First-principles data

Lu2HfO5 (No. 15); r2SCAN+rVV10; formation energy per atom: -3.85 eV per atom
Ca2CdTeO6 (No. 146); RPA@r2SCAN; formation energy per atom: -2.18 eV per atom
Mo3Pt (No. 10); HSE06; formation energy per atom: 0.01 eV per atom
FePtO3 (R-3); r2SCAN (remark: not the ground state); formation energy per atom: -0.88 eV per atom
LaCu2GeSi (I4mm); AM05; formation energy per atom: -0.62 eV per atom
Ra4BiP3H4 (No. 160); r2SCAN+rVV10 (remark: doubtful: it includes the strain energy of another functional's geometry); formation energy per atom: -0.72 eV per atom
Zr4CuPdAs6 (No. 121); BEEF-vdW; formation energy per atom: -0.73 eV per atom
Hf6VMoSi4 (C2/m); WC (remark: doubtful: it includes the strain energy of another functional's geometry); formation energy per atom: -0.48 eV per atom
HfTiB4 (No. 71); r2SCAN; formation energy per atom: -1.07 eV per atom
Rh3Pt6ZnCd2 (No. 12); PBEsol; formation energy per atom: -0.20 eV per atom
Ba2Bi2O5 (No. 14); r2SCAN+D4; formation energy per atom: -2.13 eV per atom
ScZrTi2P2 (I4mm); PET-MAD-S 1.6 (machine-learned potential); formation energy per atom: -1.27 eV per atom
LiLaTe2 (R-3m); HSE06 (remark: doubtful: it includes the strain energy of another functional's geometry); formation energy per atom: -1.58 eV per atom
Pt3Sn2S2 (No. 166); PBEsol; formation energy per atom: -0.40 eV per atom
In2AlGaSe4 (P1); SevenNet-0 (machine-learned potential); formation energy per atom: -0.60 eV per atom
Ba2Te3S (No. 1); optB88-vdW; formation energy per atom: -1.32 eV per atom
TiAl5 (No. 167); MS1; formation energy per atom: -0.22 eV per atom
W2CoNi (No. 25); HSE06; formation energy per atom: 0.35 eV per atom
CoWF6 (No. 148); LDA (remark: doubtful: it includes the strain energy of another functional's geometry); formation energy per atom: -2.31 eV per atom
Y3ZrTi2N6 (C2/m); r2SCAN; formation energy per atom: -1.88 eV per atom
La2Rh (No. 166); TM; formation energy per atom: -0.41 eV per atom
PbMg3SeTe3 (No. 25); r2SCAN+rVV10; formation energy per atom: -0.87 eV per atom
Sr2AlGeP (P21/m); HSE06 (remark: doubtful: it includes the strain energy of another functional's geometry); formation energy per atom: -0.82 eV per atom
Y2SiBr2 (No. 166); LDA; formation energy per atom: -1.67 eV per atom
BaSnSeO6 (No. 149); r2SCAN; formation energy per atom: -1.68 eV per atom
CdZn4SSe4 (No. 44); r2SCAN; formation energy per atom: -0.84 eV per atom
Ca2Tl3Al (No. 8); r2SCAN+SOC; formation energy per atom: -0.36 eV per atom
LiCdAlTe3 (Cm); WC; formation energy per atom: -0.55 eV per atom
CuNiGaAl (P4mm); SCAN; formation energy per atom: -0.40 eV per atom
SeO3 (No. 52); PBEsol; formation energy per atom: -0.37 eV per atom [measured: SeO3 (P-421c): formation enthalpy -170 kJ/mol (298 K)]
MgIn2GeN4 (I-42m); r2SCAN (remark: doubtful: two programs disagree under PBEsol); formation energy per atom: -0.38 eV per atom
BaIrAs2 (No. 166); SevenNet-0 (machine-learned potential) (remark: doubtful: it relaxed to a cell whose proportions differ from the given one's by over 8%); formation energy per atom: -0.70 eV per atom